Calculated properties

NbN (#186) by revTPSS (remark: doubtful: it includes the strain energy of another functional's geometry) → relative energy vs. the P63/mmc polymorph 496.9 meV atom⁻¹